First-principles data

VWCr2 in P4/mmm, Ta_W center, 1 in 8 by OFR2 => near-Fermi-level density of states (DOS, window half-width ≈ 0.4 eV) 0.670 states/eV per atom
NbPdSi in Pnma, Au_Pd center, 1 in 8 by HSE12s => near-Fermi-level density of states (DOS, window half-width ≈ 0.4 eV) 0.414 states/eV per atom
Ca6RuO8 in I4/mmm by BEEF-vdW (remark: doubtful: the average over energy may be far from the value at the Fermi level itself, and can even change the other way) => near-Fermi-level density of states (DOS, window half-width ≈ 0.4 eV) 0.264 states/eV per atom, spin polarization near the Fermi level -98.75 %
Ba2SrMgO in P4/mmm, K_Ba center, 1 in 12 by MS-PBEl => near-Fermi-level density of states (DOS, window half-width ≈ 0.4 eV) 0.728 states/eV per atom
ordered Cd0.8Hg0.2O in C2/m by r²SCAN+D3(BJ)-ATM => near-Fermi-level density of states (DOS, window half-width ≈ 0.4 eV) 0.305 states/eV per atom
Hf2TiC3 in P-3m1, P substituting for C (site 3 of 4), 1 in 24 by LDA => near-Fermi-level density of states (DOS, window half-width ≈ 0.4 eV) 0.169 states/eV per atom
Pd2PtAgO6 in Cmmm by OFR2 => near-Fermi-level density of states (DOS, window half-width ≈ 0.4 eV) 0.377 states/eV per atom
Ba3MgO in Pm-3m, Zn substituting for Mg, 1 in 8 by GGA-PBEsol => near-Fermi-level density of states (DOS, window half-width ≈ 0.4 eV) 0.927 states/eV per atom
cubic quadruple perovskite LaMn7O12, neutral Va_Mn center (4-fold site), 40-atom cell by GGA-PBEsol => near-Fermi-level density of states (DOS, window half-width ≈ 0.4 eV) 0.285 states/eV per atom, spin polarization near the Fermi level 34.83 %, M_tot per cell 48.92 μB, maximum local spin moment 3.482 μB
Zr7ScPb8 in Cm by optB86b-vdW => near-Fermi-level density of states (DOS, window half-width ≈ 0.4 eV) 0.487 states/eV per atom
Ca2Ag4Zn3Al in P-4m2 by GGA-PBEsol (remark: doubtful: it relaxed to a cell whose proportions differ from the given one's by over 8%) => near-Fermi-level density of states (DOS, window half-width ≈ 0.4 eV) 0.419 states/eV per atom
VMoPtNi in Pmmm, Nb_V center, 1 in 8 by GGA-PBEsol => near-Fermi-level density of states (DOS, window half-width ≈ 0.4 eV) 0.859 states/eV per atom